{"formula": "W₅B₂S", "sg": "I4/mcm", "xc": "r2SCAN meta-GGA", "cell volume per atom [Å³/atom]": 12}
{"formula": "NaSr5GeSe5", "sg": "C2", "case": "no spin", "xc": "r2SCAN meta-GGA", "cell volume per atom [Å³/atom]": 30}
{"formula": "GdBiV₆O₁₈", "sg": "P1", "xc": "r2SCAN meta-GGA", "cell volume per atom [Å³/atom]": 15}
{"formula": "Cu₁₅TaNb₄S₂₀", "sg": "P-42m", "xc": "r2SCAN meta-GGA", "cell volume per atom [Å³/atom]": 21}